First-principles data

Q: What does MACE-MPA-0 (machine-learned potential) give for K2 S4 Sr1 Zn2 (space group C2/m)?
A: The lowest zone-center optical phonon frequency (negative if imaginary) is 52.17 1/cm.

Q: What does r2SCAN meta-GGA give for Heusler Co2MnSb (under 6 GPa pressure)?
A: The lowest zone-center optical phonon frequency (negative if imaginary) is 211.5 1/cm.

Task: estimate the HSE06+D3(BJ) result for B2 Y3 (space group R-3m) (in the Y3C2 lattice).
Answer: lowest zone-center optical phonon frequency (negative if imaginary) 50.54 1/cm

Q: What does r2SCAN meta-GGA give for hexagonal MnCoGe (space group P63/mmc) (+2.4% biaxial strain in the (10-10) plane)?
A: The lowest zone-center optical phonon frequency (negative if imaginary) is -114.3 1/cm.

Task: estimate the DFT (PBEsol) result for S1 Se3 Sn6 Te2 (space group Pmm2).
Answer: lowest zone-center optical phonon frequency (negative if imaginary) -83.65 1/cm

Task: estimate the PET-OMAD-S (machine-learned potential) result for Cd2 Hg2 S1 Se3 (space group P3m1).
Answer: lowest zone-center optical phonon frequency (negative if imaginary) 19.70 1/cm, κl,avg (300 K) 0.870 W/m-K, lattice thermal conductivity κ⊥ (normal to c) at 300 K 0.981 W/m-K, c-axis lattice thermal conductivity at 300 K 0.648 W/m-K and mean phonon thermal conductivity κph at 300 K, excluding phonon-isotope scattering 0.877 W/m-K

Task: estimate the r2SCAN meta-GGA result for Hg1 Mg1 S2 (space group Pmn21).
Answer: lowest zone-center optical phonon frequency (negative if imaginary) 26.44 1/cm

Q: What does DFT (PBEsol) give for Al3B2As5 (space group Imm2) (on the lattice of Ga3B2As5)?
A: The lowest zone-center optical phonon frequency (negative if imaginary) is 70.98 1/cm.

As measured, SiC (4H, P63mc) has a thermal conductivity of 4.9 W/(cm K) (very high purity, lightly n-type) and a thermal conductivity of 345 W/(m K) (single crystal, along c, 300 K, semi-insulating). As measured, SiC (α, P63mc) has a thermal conductivity of 490 W/(m K) (in the basal plane).
Q: What does r2SCAN meta-GGA give for 21R-SiC?
A: The lowest zone-center optical phonon frequency (negative if imaginary) is 129.2 1/cm, the κl,avg (300 K) is 366.3 W/m-K, the lattice thermal conductivity κ⊥ (normal to c) at 300 K is 410.3 W/m-K, the c-axis lattice thermal conductivity at 300 K is 278.3 W/m-K and the mean phonon thermal conductivity κph at 300 K, excluding phonon-isotope scattering is 412.5 W/m-K.

Q: What does DFT (PBEsol) give for Na3TeF (space group Pm-3m) (+3.6% uniaxial strain along [111], other dimensions held)?
A: The lowest zone-center optical phonon frequency (negative if imaginary) is 88.52 1/cm, the ⟨ε∞⟩ is 4.176, the polarization-averaged long-wavelength refractive index is 2.044 and the birefringence Δn (ne − no) is 0.025.

Q: What does DFT (PBEsol) give for Nb4 P3 Rh4 Sb1 (space group P-43m)?
A: The lowest zone-center optical phonon frequency (negative if imaginary) is 65.84 1/cm.

Task: estimate the MACE-MPA-0 (machine-learned potential) result for Ag2 Ca3 Ga1 (space group P4/mmm).
Answer: lowest zone-center optical phonon frequency (negative if imaginary) 58.22 1/cm